First-principles data

tetragonal NaGeO (I4/mmm, #139) by DFT (PBEsol) → volume 16.2 A^3/atom
tetragonal Pb2HfO4 (I4/mmm, #139) by DFT (LDA) → computed lowest direct bandgap 1.829 eV
tetragonal UWN4 (P4/mmm, #123) by SevenNet-l3i5 (machine-learned potential) (remark: without LO-TO splitting) → highest optical phonon frequency at Γ 642 cm-1
tetragonal ZrCoGe2 (P4/nmm, #129) by DFT (LDA) → DOS near E_F (about ±0.2 eV) 0.547 states/eV per atom
HfZr4MoSi4 (P4/m) by DFT (PBEsol) → volume 17.4 A^3/atom
orthorhombic HfVNi4Si4 (Cmmm, #65) by MACE-MPA-0 (machine-learned potential) → lowest Γ-point phonon frequency excluding acoustic modes (imaginary reported as negative) 73.17 cm-1
trigonal MgHg4S5 (P3m1, #156), P3m1 atomic arrangement with 10% mixed pairs by DFT (r2SCAN) → relative energy taking the P3m1 atomic ordering with 20% unlike-species pairs as zero -0.985 meV/atom
monoclinic SrAg2IrF8 (P2/m, #10) by optPBE-vdW → DOS near E_F (about ±0.4 eV) 0.513 states/eV per atom, spin polarisation near the Fermi level -25.66 %, largest local spin magnetic moment μ_spin 0.522 μ_B
tetragonal GeTa4C4Sn (I-4, #82) by DFT (r2SCAN) → DOS near E_F (about ±0.2 eV) 0.511 states/eV per atom
trigonal WNb2S2Se2Te2 (P3m1, #156) by DFT (r2SCAN) (remark: doubtful: it includes the strain energy of another functional's geometry) → ΔH_f -0.70 eV per atom
PbMgS2 (P3m1), at 2 GPa by DFT (r2SCAN) → CBM effective mass 0.52 m0
rhombohedral BeHg3Te3S (R3m, #160) by DFT (r2SCAN) → computed lowest direct bandgap 0.603 eV
orthorhombic MoNiAg2Al6 (Amm2, #38), pressure: 3 GPa by DFT (PBEsol) → computed band gap 0.00 eV
Cd3Zn3Se5Te (P3m1), +1.6% biaxial strain in the (0001) plane by hybrid DFT (HSE06) → unit cell dimension a 4.301 Å, length of lattice vector c 20.66 Å, crystallographic density D_x 5.298 g cm⁻³, average nearest-neighbour interatomic distance 2.555 Å, d_min(Se–first shell) 2.468 Å, first-shell Se bond distance (max.) 2.663 Å
tetragonal Co2Pd2SbAs (P4mm, #99) by DFT (PBEsol) → ΔH_f -0.30 eV per atom
tetragonal Zr2WSi2 (P4/mbm, #127), +0.8% equibiaxial strain in (001) by DFT (PBEsol) → volume 16.8 A^3/atom